Task: estimate the PBEsol (partly with r2SCAN force constants) + T-matrix and Boltzmann transport result for Zn at an interstitial site ($\mathrm{Zn_{i}}$) in beta-Si$_3$N$_4$ (isotropic average, with 1e20 neutral defects per cm³) (remark: the same calculation in r2SCAN missed its lab check; this method makes the pure crystal's conductivity far too high; a defect's relative effect may be much too large; rough, as an atom is too loosely held to be harmonic).
Answer: reduction of the lattice thermal conductivity at 300 K 42 %

Q: What does HSE06 (partly with r2SCAN force constants) + T-matrix and Boltzmann transport give for a C-for-N substitution ($\mathrm{C_{N}}$) in wurtzite InN (P6$_3$mc) (charge state 0, 1 unpaired electron, defect density 1e20 cm⁻³, isotropic average) (remark: the same calculation in r2SCAN missed its lab check; leaves out scattering by the defect's spin or reorientation; rough, as its electronic state depends on the k-points)?
A: The reduction of the lattice thermal conductivity at 300 K is 63 % and the added thermal resistivity at 300 K is 13 m K/kW.

Q: What does r2SCAN+rVV10 give for Gd-doped polar orthorhombic HfO$_2$ (Pca2₁) with Gd on 12.5% of cation sites and charge-compensating vacancies on 3.12% of O sites ((111) film under -2% biaxial strain, one quasirandom Hf$_{28}$Gd$_4$O$_{62}$ supercell, lowest of the unconstrained polarization-reversal paths found, 32 f.u. reversed) (remark: 4f levels left out)?
A: The volume per cation site (at the transition state) is 33.46 Å³ and the theoretical band gap (at the transition state) is 4.06 eV.

Q: What does r2SCAN+rVV10 give for a C atom (bonded to 3 H and C; one of 10 alike) of intact adsorbed bis(N,N'-diisopropylacetamidinato)magnesium on low-cristobalite SiO$_2$ (101) facet terminated by single silanols at 4.9/nm² (surface coverage 0.61 nm⁻²) (remark: at best metastable, as a reacted form is lower)?
A: The bond length C-H is 1.09 Å, the bond length C-C is 1.52 Å and the height above the adsorbate-free surface's top heavy atom is 3.9 Å.

Q: What does LAK on r2SCAN geometries give for an O atom (bonded to 3 In; 2.89 Å from the defect) at an O vacancy (charge +2; the missing O was bonded to 3 In and 1 Ga; nearest metals In at 2.4 Å, In at 2.5 Å, Ga at 2.7 Å, In at 2.7 Å and Ga at 3.2 Å) in amorphous In-Ga-O with In:Ga = 1:1 (remark: such values missed their lab check; a learned potential made the glass; the structure isn't a minimum in HSE06)?
A: The quadrupole coupling C_Q of ¹⁷O is 4.91 MHz.

Q: What does HSE06 on r2SCAN+rVV10 geometries give for polar orthorhombic (Pca21) HfO$_2$ with N on 3.12% of the anion sites and compensating vacancies on 1.56% of the O sites ((111) film at -2% biaxial strain, Hf32O61N2 cell, lowest unconstrained path found for polarization reversal in 32 formula units) (remark: not checked against measurements)?
A: The switching barrier is 40.5 meV per formula unit.

Task: estimate the r2SCAN + one-dimensional multiphonon theory with HSE06 coupling result for a Ca-for-Y substitution ($\mathrm{Ca_{Y}}$) in cubic Y$_2$O$_3$ (yttrium site having 6 oxygen neighbours, mean distance 2.28 Å, excess of spin-up over spin-down worth 1 μB at charge 0 and 0 μB at charge -1) (remark: the same atoms are lower as another defect; depends on the cell's size; the host also self-traps holes; from an extrapolated curve; such values missed their lab check badly, and real capture can be far faster).
Answer: direct multiphonon capture cross-section at 300 K (hole capture at charge -1) 3.8e-15 cm²

Q: What does G0W0@ωB97X-D3(BJ)//ωB97X-D3(BJ) give for gaseous SiH2(CF3) (name: dihydrido(trifluoromethyl)silicon) (remark: not checked against measurements)?
A: The binding energy of occupied level 13 (counted from the highest, with levels of like energy grouped) is 38.0 eV and the binding energy of occupied level 14 (counted from the highest, with levels of like energy grouped) is 40.6 eV.

Q: What does PBEsol on r2SCAN geometries give for Fe solute in ruthenium silicide (RuSi) (Pm$\bar{3}$m) (Δμ$_i$ ≤ 0 and vacancy E$_f$ ≥ 0 as the only bounds on the rich limits, no limits from other compounds) (remark: the same calculation in r2SCAN missed its lab check)?
A: The equilibrium activation energy of diffusion by Si vacancies, from its most stable site (Ru-rich) is 3.56 eV and the equilibrium activation energy of diffusion by Si vacancies, from its most stable site (Si-rich) is 6.32 eV.

Q: What does r2SCAN+rVV10 give for the band of the symmetric Ga-C stretch of CH3 bonded to Ga (one mode per cell) at the reacting site after the step GaMe3 → GaMe2* + Me* on clean Ru(0001) surface (1.0 nm² surface cell) (remark: such values missed their lab check in r2SCAN+rVV10; the product may have lower forms)?
A: The harmonic wavenumber is 510 cm-1 and the harmonic wavenumber with D in place of H is 469 cm-1.

Task: estimate the one-shot HSE06 on r2SCAN+rVV10 orbitals and geometries result for a free-standing (01-11) film of 6 cation layers cut from hexagonal (P-3m1) La2O3 (indexed on a 3.9 × 3.9 × 6.1 Å cell, 2×1 cell, with 1 × (O replaced by 2 Cl) on each face per 55 Å² cell) (remark: not checked against measurements; the k-mesh can miss a band edge).
Answer: electron affinity (from the bulk band edge, mean of both faces) 2.62 eV

Task: estimate the transition-state theory on r2SCAN+rVV10 result for the reaction Ca-O + H2 → Ca-H + H-O of one molecule with one Ca-O bond in CaMgSi$_2$O$_6$ (amorphous) (one typical bond of length 2.36 Å, attacked Ca linked to 6 O, leaving O linked to 1 Si, 1 Mg and 1 Ca making 104° and 129° with the bond) (remark: not checked against measurements; a learned potential made the glass; may be several orders of magnitude too high; the search is unsure in glasses with a metal; the attacked bond doesn't fully break; no tunnelling or back reaction).
Answer: log10 of the rate constant in s⁻¹ (once the molecule is beside the bond, 25 °C) -31.0 and log10 of the rate per bond in s⁻¹ (in equilibrium with the gas at 1 bar, 25 °C) -38.0

Q: What does r2SCAN-D4//ωB97X-D3(BJ) give for the gas-phase dissociative ionization e⁻ + Zr(OMe)3(OSiMe3) → Zr(OMe)3 + OSiMe3⁺ (rearranged) + 2 e⁻ (remark: not checked against measurements)?
A: The thermochemical threshold energy at 0 K is 11.60 eV.

Task: estimate the RPBE on r2SCAN geometries result for Zn on Ti's site at the top of the slip by 1/3[-12-10] on (10-10) in Ti (P63/mmc) (remark: not checked against measurements).
Answer: segregation energy (on the site nearest the fault plane, negative if bound) 0.215 eV and segregation energy (on the lowest site near the fault, negative if bound) -0.146 eV

Q: What does r2SCAN + harmonic transition-state theory give for a regular silicon-silicon bond near the interface of SiO$_2$ with (001) silicon (structural model 2) (1.9 Å into the Si from interface 1, total charge +1, reaction: Si-H-Si → Si-Si + H on a nearby anion) (remark: one path at one site in one model; the products have a lower arrangement; only H's modes are counted; no tunnelling; not checked against measurements)?
A: The kinetic isotope effect on the reverse rate, hydrogen over deuterium (at 125 °C) is 5.0 and the kinetic isotope effect on the reverse rate, hydrogen over deuterium (at 400 °C) is 2.7.

Q: What does DFT-PBEsol give for Ta impurity in the Σ5 (001) twist GB of fcc Ir (one solute per 0.74 nm² of boundary area) (remark: the same calculation in r2SCAN missed its lab check)?
A: The segregation energy from a substitutional site in bulk Ir (negative if bound) (most stable site) is -0.25 eV.

Q: What does ωB97M-V/C-PCM//B3LYP-D4 give for the aqueous cleavage of the Ga-O bond of Ga(OH)2(H2O)-OSn(OH)3 (a cluster model of an oxide of In, Ga, Zn or Sn, such as IGZO or ITO) by HF2⁻ (with 3 extra explicit water molecules and 1 M etchant, route where the new group first attaches to the metal) (remark: this method missed its lab check; the metal has fewer neighbors than in many solids, so may react far more easily than its film; the metal may hold too few waters; ωB97M-V's barriers on metals are below measured ones; forms with a further bridge, which can be much lower, were left out)?
A: The Gibbs energy barrier at 25 °C (largest rise from the reactants or any minimum reached first) is 39.1 kJ/mol and the log10 of the Eyring rate per bond in s⁻¹ (25 °C, 1 mol/L of etchant) is 6.0.

Q: What does DFT-r2SCAN give for zinc blende GaN with P on 4.17% of the anion sites (σ = 0, Ga$_{48}$P$_2$N$_{46}$ supercell) (remark: not checked against measurements)?
A: The lattice constant a is 4.538 Å.

Task: estimate the HSE06 on r2SCAN geometries result for the recoil ejection of SiF from the surface of Si(110), with one H on each top Si atom, then modified (H replaced by F: 0.8 per nm²) (kick along the outward normal to the group SiF as a whole, which has 3 Si-Si bonds to the surface and whose Si lies 1.31 Å below the highest atom, 1.25 nm² cell at 0 K) (remark: the same calculation in r2SCAN missed its lab check on differences between elements' cohesive energies).
Answer: frozen-atom removal energy (to take neutral SiF far away with every atom frozen) 6.66 eV

Task: estimate the harmonic transition-state theory on RPBE//rev-vdW-DF2 result for the reaction NiCp(NO)* → Ni(cyclo[CCHCHCHCH])(NO)* + H* on Ni/Si-terminated NiSi(111) precovered with 2.6 Si per nm² (1.16 nm² cell) (remark: an adsorbed state may be short-lived; may be too fast, as any rise to the separated fragments isn't counted).
Answer: log10 of the forward rate constant in s⁻¹ (200 °C) 0.5, log10 of the forward rate constant in s⁻¹ (300 °C) 2.6 and log10 of the forward rate constant in s⁻¹ (400 °C) 4.1

Q: What does PBE0-D3(BJ) on r2SCAN+rVV10 geometries give for one N2 molecule in amorphous As2Se3 (at one cell's bottleneck, centred 2.2 Å from the nearest atom of the undisturbed glass, closest contact N to As 2.96 Å) (remark: not checked against measurements; a learned potential made the glass; a lower path may be missing)?
A: The barrier to permeation (highest point of the easiest path through the glass, relative to the free gas) is 0.82 eV and the barrier to diffusion (highest point of the easiest path through the glass, relative to the lowest site) is 1.06 eV.

Q: What does HSE06 + one-dimensional multiphonon theory give for a Mg–Ti defect pair ($\mathrm{Mg_{Hf}}$–$\mathrm{Ti_{Hf}}$) in monoclinic HfO$_2$ (P2$_1$/c) (total magnetization (μB): 0 for q = 0, 1 for q = -1, metastable minimum for q = 0) (remark: may be a broken-symmetry spin state; one charge is never the lowest (negative U); the carrier changes its orbital on the way; the host also self-traps holes; from an extrapolated curve; near or past the s-wave limit, so it only shows fast capture; such values missed their lab check badly, and real capture can be far faster)?
A: The direct multiphonon capture cross-section at 300 K (hole capture at charge -1) is 1.1e-13 cm², the direct multiphonon capture cross-section at 150 K (hole capture at charge -1) is 1e-13 cm², the direct multiphonon capture cross-section at 450 K (hole capture at charge -1) is 1.1e-13 cm², the direct multiphonon capture coefficient at 300 K (hole capture at charge -1) is 7.1e-07 cm³/s and the activation energy of the capture cross-section near 300 K (hole capture at charge -1) is 0.00 eV.

Q: What does ωB97M-V/SMD//B3LYP-D4 give for the acid hydrolysis of the Si–F bond in Si(SiH$_3$)$_3$–F (a cluster model of halogen-etched silicon) by H$_3$O⁺ in aqueous solution (2 additional explicit water molecules, 1 M etchant, direct pathway without adduct formation) (remark: this method missed its lab check; the change with temperature is unreliable; probably too high, as the hydronium must stay beside the bond)?
A: The Gibbs energy barrier at 80 °C (largest rise from the reactants or any minimum reached first) is 85.7 kJ/mol, the log10 of the Eyring rate per bond in s⁻¹ (80 °C, 1 mol/L of etchant) is 0.2, the Gibbs energy barrier at 160 °C (largest rise from the reactants or any minimum reached first) is 99.3 kJ/mol and the log10 of the Eyring rate per bond in s⁻¹ (160 °C, 1 mol/L of etchant) is 1.0.

Q: What does DFT-r2SCAN give for a Ga atom (with a share of the trapped electrons; neighbours O at 1.87, 1.89 and 1.91 Å; nearest metal In at 2.74 Å; 1.62 Å from the defect) at an O vacancy (charge 0; the missing O was bonded to 1 In and 2 Ga; nearest metals Ga at 1.6 Å, Ga at 2.1 Å, In at 2.2 Å, Ga at 3.0 Å and Ga at 3.3 Å) in amorphous In-Ga-O with In:Ga = 1:5 (remark: such values missed their lab check; a learned potential made the glass)?
A: The quadrupole coupling C_Q of ⁷¹Ga is 23.9 MHz and the field-gradient asymmetry η is 0.13.

Q: What does DFT-HSE06 give for a Mg-for-B substitution ($\mathrm{Mg_{B}}$) in BN (F$\bar{4}$3m) (charge 0, spin 1/2, about C3v symmetry, nucleus: N with 4 B at 1.56 Å, 4.85 Å from the atom with the most spin, mean of 3 alike)?
A: The isotropic ¹⁴N hyperfine coupling a is 0.88 MHz, the axial ¹⁴N hyperfine coupling b (A∥ = a + 2b) is 0.78 MHz, the quadrupole coupling eQVzz/h of ¹⁴N is 0.07 MHz, the net spin on the atom (in its Voronoi cell) is 0.011 electrons and the net p spin on the atom (in its PAW sphere) is 0.009 electrons.

Task: estimate the RPBE//rev-vdW-DF2 result for the reaction Rh(acac)(CO)2* → Rh(acac)(CO)* + CO* on Rh(211) precovered with 7.9 NH per nm² (1.78 nm² cell, acac: acetylacetonate) (remark: the barrier may be too high, as the path starts above the reactants' lowest state; the layer rearranges into a higher form than its reference, and a lower one may exist).
Answer: activation barrier from the adsorbed reactant 0.57 eV and energy of the transition state relative to the gas-phase reactant 0.58 eV

Q: What does DFT-r2SCAN give for O interstitial defect in amorphous In$_2$O$_3$ (site hosting a peroxo group at defect charge 0, one O bound to two In (2.15, 2.40 Å) and the other to three In (2.20, 2.23, 2.26 Å)) (remark: a learned potential made the glass; not checked against measurements, and a related check on crystals missed; the RPA puts such levels lower in energy; one site in one model)?
A: The transition level below conduction band (0/-2) is 0.62 eV.

Q: What does DFT-r2SCAN give for Ga on Si's site near the interface of SiO2 on the polar faces of GaN (5.9 Å into the amorphous SiO2 from interface 1, the Ga face, (0001), of GaN against SiO2, at a site bonded to 4 O) (remark: one site in one model; shallow levels aren't counted)?
A: The stable charge with the Fermi level at the VBM of GaN is 0.00 e and the stable charge with the Fermi level at the CBM of GaN is -1 e.

Task: estimate the ωB97M-V//ωB97X-D3(BJ) result for an intermediate of the gas-phase oxidative addition Ir(acac) + CH4 → IrH(acac)(CH3) (singlet, with both the old and the new bonds; acac: acetylacetonate) (remark: not checked against measurements).
Answer: enthalpy at 298 K relative to the separated reactants -76.6 kJ/mol

Q: What does DFT-PBEsol give for the band of the bend of NH bonded to three Ga (the higher in wavenumber of 2 such; one mode per cell) at the reacting site before the step N-H* + HfCl4 → N-HfCl3* + HCl on GaN(10-10), with one NH2 on each top Ga and one H on each top N (1.0 nm² cell)?
A: The harmonic wavenumber is 1036 cm-1.

Task: estimate the r2SCAN+rVV10 result for the surface obtained from clean α-MoO$_3$(010) by exchanging 0.8 O/nm² for 2 Cl apiece (1.29 nm² supercell) (remark: a rebuilt layer, which a real surface needn't reach; the slab may be too thin).
Answer: mean Bader charge (added Cl bonded to 1 Mo) -0.42 e and mean Cl-Mo bond length (added Cl bonded to 1 Mo) 2.263 Å

Task: estimate the r2SCAN molecular dynamics result for the recoil ejection of S from the surface of initially clean Mo(100) surface with S at a coverage of 15.2 × 10¹⁴ cm⁻² (PKA: outermost S with 3 S–Mo bonds to the surface, direction: outward normal, cell: 0.79 nm², temperature: 0 K) (remark: not checked against measurements).
Answer: outward kinetic energy left to the S once it has escaped (estimated after a recoil of 6.365 eV) 0.13 eV and outward kinetic energy left to the S once it has escaped (estimated after a recoil of 8.638 eV) 2.54 eV